Q: What does DFT-r2SCAN give for Ca3RhC4 (space group C2/m)?
A: The unscreened free-carrier plasma energy ħω_p is 2.53 eV, the smallest eigenvalue of the unscreened plasma frequency tensor is 1.53 eV, the lowest volume plasmon energy E_p is 10.25 eV, the solar absorptivity of the opaque material is 67 %, the luminous transmittance T_lum for a 10 nm thin film is 53 % and the hyperbolic spectral bandwidth Δ(ħω) is 0.42 eV.